Mg3ScN3 in P6_3/mmc, #194 / DFT-r2SCAN / theoretical E_g (direct): 2.68 eV
TiMo2In in P4_2/mmc, #131 / DFT-r2SCAN / formation energy: 0.0 eV per atom